{"compound": "CdCu3O6Zn2", "space_group": "P3m1, No. 156", "method": "SevenNet-l3i5 (machine-learned potential)", "lowest Γ-point phonon frequency excluding acoustic modes (imaginary reported as negative) [1/cm]": 25.76}
{"compound": "TaGaP", "space_group": "P4/nmm", "system": "on the lattice of TaSiP", "method": "r²SCAN", "lowest Γ-point phonon frequency excluding acoustic modes (imaginary reported as negative) [1/cm]": 96.86}
{"compound": "Ge2N4Si", "space_group": "Imma, No. 74", "system": "ε_biax = -1.5% in the (001) plane", "method": "r²SCAN", "lowest Γ-point phonon frequency excluding acoustic modes (imaginary reported as negative) [1/cm]": 177.7, "mean phonon thermal conductivity κph at a temperature of 300 K [W m-1 K-1]": 65.64, "orientation-averaged phonon thermal conductivity at 300 K for isotopically pure material [W m-1 K-1]": 70.78}
{"compound": "CGe4Sn3", "space_group": "P3m1, No. 156", "system": "under uniaxial strain of +1% in the [0001] direction", "method": "GGA-PBEsol", "lowest Γ-point phonon frequency excluding acoustic modes (imaginary reported as negative) [1/cm]": 33.33}